Ta2O5 (Pbam)
functional: LDA
remark: doubtful: it includes the strain energy of another functional's geometry
formation energy: -3.04 eV per atom
observed: Ta2O5 (phase not stated): formation enthalpy -486 kcal/mol (298 K)